OH-terminated α-cristobalite SiO$_{2}$(101) with 4.9 single Si-OH groups per nm², band of the rock of CH3 bonded to C (the higher in wavenumber of 2 such; 2 modes per cell) at the reacting site after the step O-H* + Hf(MeCp)2Me(OMe) → O-Hf(MeCp)2Me* + MeOH, simulation cell of 1.6 nm²
functional: rev-vdW-DF2
remark: not checked against measurements; the product may have lower forms
I$_{IR}$ per cell (E ⊥ surface): 22 km/mol

hafnia, Hf primary knock-on atom (PKA), monoclinic baddeleyite, a < b < c, β = 99°, 7-fold coordinated by O, 192-atom cell at 0 K, recoil about 3° off one bond axis, directed away from that neighbour, 16° from the nearest bond direction, 68° from c, path passing 0.6 Å from the O atom 2.1 Å ahead
functional: r2SCAN molecular dynamics
max. KE of any other atom (E$_{PKA}$ = 42.8 eV): 6.0 eV
max. KE of any other atom (E$_{PKA}$ = 51.4 eV): 7.6 eV
max. KE of any other atom (E$_{PKA}$ = 56.3 eV): 8.5 eV
max. KE of any other atom (E$_{PKA}$ = 61.6 eV): 9.4 eV